formula & space group & system & theory & remark & substitution energy [eV] \\
\hline
monoclinic Pd$_{3}$SrP & C2/m & Au at the Pd position (12-fold site), 1 of 18 replaced & MACE-MPA-0 (machine-learned potential) & - & 0.52 \\
wurtzite-kesterite ZnAg$_{2}$SiS$_{4}$ & - & Sb at the S position (site 2 of 4), 1 of 16 replaced & PBEsol+D3(BJ) & doubtful: it includes the strain energy of another functional's geometry & 2.92 \\
monoclinic Sr$_{2}$SiO$_{4}$ & - & Ga at the Si position, 1 of 4 replaced & optPBE-vdW & doubtful: it includes the strain energy of another functional's geometry & 5.67 \\
orthorhombic ZnCaBaSe$_{3}$ & Cmcm & Na at the Ca position, 1 of 6 replaced & r2SCAN+D3(BJ)-ATM & - & 3.42 \\
triclinic Sn$_{3}$Nb$_{2}$S$_{6}$Se$_{4}$ & P1 & vanadium at the Sn position (next to 4 S and 2 Se), 1 of 6 replaced & rVV10 & doubtful: it relaxed to a cell whose proportions differ from the given one's by over 8% & -0.87 \\
tetragonal InIr$_{2}$Sc & P4/mmm & Au at the Ir position, 1 of 16 replaced & r²SCAN & - & 0.54 \\
tetragonal Al$_{6}$CuTi & P4/mmm & Mg at the Ti position, 1 of 4 replaced & AM05 & doubtful: it includes the strain energy of another functional's geometry & 1.47 \\
trigonal Al$_{3}$Cu$_{4}$PtCo$_{2}$ & P3m1 & Ni at the Cu position (site 4 of 4), 1 of 12 replaced & MACE-MPA-0 (machine-learned potential) & - & -0.06 \\
orthorhombic Ta$_{2}$CuO$_{6}$ & Imm2 & Nb at the Ta position, 1 of 8 replaced & r²SCAN & - & 0.71 \\
AgInTe2 & I-42d & Sb substituting for In, 1 in 10 & HSE & - & 1.82 \\
orthorhombic HfTiCN & Pmm2 & Bi at the Ti position (next to 2 C and 4 N), 1 of 8 replaced & HSE & - & 7.46 \\
CoNb3S6 & P6322 & Zr substituting for Nb (site 1 of 2), 1 in 12 & BEEF-vdW & doubtful: it includes the strain energy of another functional's geometry & -0.75 \\
orthorhombic GaSc$_{6}$YN$_{8}$ & Pmm2 & P at the N position (site 4 of 8), 1 of 16 replaced & HSE & - & 3.46 \\
Sc4CSn2 & I4/mmm & Si substituting for C, 1 in 5 & AM05 & doubtful: it includes the strain energy of another functional's geometry & 2.16 \\
trigonal TaHf$_{2}$S$_{4}$Se$_{2}$ & P$\bar{3}$m1 & Bi at the S position (site 2 of 2), 1 of 16 replaced & rVV10 & - & 3.40 \\
monoclinic NiNbHfGe$_{2}$ & C2/m & W at the Hf position, 1 of 6 replaced & HSE & - & 2.60 \\